{"compound": "carbon interstitial close to the amorphous Al2O3/amorphous InGaZn4O7 interface", "system": "1.3 Å into the amorphous Al2O3 from interface 2, bonded to 2 O + 1 Zn at charge +2, bonded to 1 Al + 1 In + 2 O at charge 0", "method": "HSE06", "remark": "one site in one model; one charge is only metastable; includes a wider rearrangement of the stack; not converged with the cell's size; this method missed its lab check", "charge transition level above the a-InGaZn4O7 VBM for 0 → +1, at the fixed geometry of the initial charge state [eV]": 1.20, "relaxation energy after the vertical transition from charge 0 to +1 [eV]": 1.30, "mass-weighted displacement ΔQ between charge states +1 and 0 [amu^½ Å]": 3.7}